orthorhombic Ca3Pt2Au [Cmmm, No. 65]; MACE-MPA-0 (machine-learned potential); lowest optical phonon at the zone centre (negative if imaginary) 29.48 cm⁻¹
triclinic ZnInGa3 [P1, No. 1], Cd_Zn defect, 1/5 substitution; DFT-r2SCAN; density of states within about 0.4 eV of the Fermi level 0.333 states/eV per atom
monoclinic CoCu2(001) [P2/m, No. 10], 6.2-Å-thick slab; DFT-HSE06 (remark: doubtful: the run may have ended in a false, metastable or unconverged electronic or spin state); work function 4.90 eV
BSe, C substituting for B in a sheet, 1 in 32; DFT-r2SCAN (remark: doubtful: the moment doesn't fit the electron count, so bands are partly filled on this k-mesh); net spin moment of the cell 0.500 μB; largest spin moment on one atom 0.095 μB
hexagonal InSn3(0001) [P6_3/mmc, No. 194], 5.5-Å-thick slab; DFT-r2SCAN; surface energy 0.24 J/m²
BaSiF6 [Fm-3m], (110) surface, 12.1 Å film; DFT-PBEsol; surface energy 0.48 J/m²
trigonal Nb3Mo3CN5 [P3m1, No. 156], V_Nb (q = 0) defect (site 3 of 3), 48-atom simulation cell, with respect to the elemental phases; MS-B86bl (remark: doubtful: it includes the strain energy of another functional's geometry); formation energy 0.99 eV
tetragonal BeHg3Te4 [I-42m, No. 121], Au_Hg defect (site 2 of 2), 1/12 substitution; DFT-PBEsol; computed gap between filled and empty levels 0.000 eV